Computed values

- ScInGa2O6 (space group #44): HISS+SOC (remark: doubtful: it includes the strain energy of another functional's geometry) mixing energy relative to InGaO3 and ScGaO3 in the P63/mmc structure 12.98 meV atom⁻¹